Computed values

- cubic AlMgPdPt in F-43m: r²SCAN+SOC (remark: doubtful: it includes the strain energy of another functional's geometry) heat of formation -0.91 eV per atom
- Mg5In6Ga in Immm: HSE06 electronic DOS in a window of about ±0.4 eV centered on the Fermi energy 0.347 states/eV per atom
- Cu6Ag4ZnCd in Amm2: r2SCAN mean atomic volume 14.4 Å³/atom
- L12 PtNi3 in Pm-3m, Au substituting for Ni, 1 in 24: r2SCAN unit cell dimension a 3.647 angstrom, average bond length at the dopant site (12 nearest neighbors) 2.651 angstrom, volume change per atom 1.938 %
- tetragonal CuSi<sub>2</sub>Zr in P4/nmm: rev-vdW-DF2 (remark: doubtful: it includes the strain energy of another functional's geometry) heat of formation -0.50 eV per atom
- monoclinic Ca<sub>4</sub>SeSr<sub>2</sub>Te<sub>5</sub> in C2/m: revPBE0 calculated E<sub>gap</sub> 3.10 eV
- CsGaP in Immm: optPBE-vdW electronic DOS in a window of about ±0.4 eV centered on the Fermi energy 0.223 states/eV per atom
- trigonal As<sub>2</sub>GaIn<sub>2</sub>Sb(10-10) surface in P-3m1, thickness t = 10.2 Å: vdW-DF2 workfunction 4.05 eV
- CaMg8Y3 in P3m1: r²SCAN+D3(BJ)-ATM electronic DOS in a window of about ±0.4 eV centered on the Fermi energy 0.856 states/eV per atom
- monoclinic AlGaS<sub>2</sub>Se in Cm, neutral Va<sub>Al</sub> defect, cell size N<sub>atoms</sub> = 30: HSE06 (remark: doubtful) net spin magnetic moment per cell 1 μ_B
- orthorhombic B<sub>4</sub>CoFe<sub>2</sub>La<sub>2</sub>Pt in C222: PBEsol (remark: doubtful: it relaxed to a cell whose proportions differ from the given one's by over 8%) mean atomic volume 13.7 Å³/atom
- triclinic ordered Cd<sub>0.5</sub>Hg<sub>0.5</sub>C<sub>2</sub>N<sub>2</sub>S<sub>2</sub> in P1, neutral Va<sub>N</sub> defect, cell size N<sub>atoms</sub> = 28: LDA net spin magnetic moment per cell 1 μ_B, highest spin moment of any atom 0.434 μ_B
- orthorhombic Al<sub>12</sub>RhRu in Amm2, neutral Va<sub>Rh</sub> defect, cell size N<sub>atoms</sub> = 56: r2SCAN average displacement of first-nearest-neighbor atoms away from the defect site -0.062 angstrom, greatest distance moved by any host atom 0.357 angstrom
- rhombohedral ordered In<sub>0.8</sub>Ga<sub>0.2</sub>Te<sub>0.6</sub>Se<sub>0.4</sub>(11-20) surface in R-3m, thickness t = 4.2 Å: r2SCAN workfunction 4.71 eV
- monoclinic Ag<sub>5</sub>Pt<sub>7</sub>(100) surface in P2/m, thickness t = 17.8 Å: HSE12s electronic DOS in a window of about ±0.2 eV centered on the Fermi energy 0.517 states/eV per atom
- tetragonal CGeSi<sub>4</sub>Sn<sub>2</sub> in P-4m2: rMS-RPBEl electronic DOS in a window of about ±0.4 eV centered on the Fermi energy 0.210 states/eV per atom